tetragonal Tl2InSbS4 (I-42m)
functional: WC
remark: doubtful: it includes the strain energy of another functional's geometry
formation energy referenced to the I-43m phases of Tl3SbS4 and In3SbS4: 1.452 meV/atom

tetragonal TlIn2SbS4 (I-42m)
functional: WC
remark: doubtful: it includes the strain energy of another functional's geometry
formation energy referenced to the I-43m phases of Tl3SbS4 and In3SbS4: 1.197 meV/atom